Computed values

pristine monoclinic HfO2(001), C atom (bonded to 2 C and N) of intact adsorbed aniline, coverage 0.95 per nm² by r²SCAN on r²SCAN+rVV10 geometries (remark: the surface is metastable, as it has a lower form) => Bader charge of C (ground state) 0.32 e, Bader charge of C (with the core hole, counting its charge) -0.88 e, adsorbate's gain of Bader electrons with the core hole (which overstates the charge transfer) 0.11
aqueous cleavage of the Si-Sb bond of SiH2(OH)-SbH2 (a cluster model of antimony-doped silicon) by OH⁻, 3 further explicit waters, etchant at 1 mol/L, associative path by DLPNO-CCSD(T)/CBS//B3LYP-D4 plus ωB97M-V/SMD solvation (remark: this method missed its lab check) => Gibbs energy of the reactant complex relative to the separated reactants (25 °C) -15.8 kJ/mol, Gibbs energy of the first transition state relative to the separated reactants (Si-O forms, 25 °C) 45.2 kJ/mol, Gibbs energy of the first intermediate relative to the separated reactants (adduct, 25 °C) -4.7 kJ/mol, Gibbs energy of the second intermediate relative to the separated reactants (with the bond broken and a new group on the center, 25 °C) -53.4 kJ/mol, Gibbs energy of the third transition state relative to the separated reactants (H transfer, 25 °C) -18.0 kJ/mol, Gibbs energy of the product complex relative to the separated reactants (25 °C) -77.5 kJ/mol